DFT results

- the aqueous cleavage of the Si-O bond of Si(C3H7)(OH)2-OSiH3 (a cluster model of a low-k film or a silane's monolayer) by water (helped by H3PO4), 3 further explicit waters, etchant at 1 mol/L, an alternative to the lowest path found, direct path with no adduct: PBE0-D3(BJ)/SMD//B3LYP-D4 (remark: this method missed its lab check) Gibbs energy barrier at 25 °C (largest rise from the reactants or any minimum reached first) 96.0 kJ/mol
- aqueous cleavage of the Si-F bond of Si(OSiH3)3-F (a cluster model of fluorinated SiO2) by water, 3 further explicit waters, in pure water, associative path: LC-ωPBE-D3(BJ)/SMD//B3LYP-D4 (remark: this method missed its lab check) Gibbs energy barrier at 25 °C (largest rise from the reactants or any minimum reached first) 64.5 kJ/mol, log10 of the Eyring rate per bond in s⁻¹ (25 °C, in pure water) 1.5
- Si–O bond cleavage in Si(OSiH3)(OH)2-OSiH3 (a cluster model of SiO2) by OH⁻ in aqueous solution, 3 further explicit waters, etchant at 1 mol/L, associative path: r2SCAN-D4/SMD//B3LYP-D4 (remark: this method missed its lab check) Gibbs energy barrier at 25 °C (largest rise from the reactants or any minimum reached first) 54.5 kJ/mol, log10 of the Eyring rate per bond in s⁻¹ (25 °C, 1 mol/L of etchant) 3.2
- cleavage of the Ge–H bond in the SiGe cluster model GeH(SiH3)F–H by HF in aqueous solution, 3 further explicit waters, etchant at 1 mol/L, an alternative to the lowest path found, direct path with no adduct: r2SCAN-D4/SMD//B3LYP-D4 (remark: this method missed its lab check; ωB97M-V's barriers for Ge and SiGe are far above those from measured etch rates) Gibbs energy barrier at 25 °C (largest rise from the reactants or any minimum reached first) 104.6 kJ/mol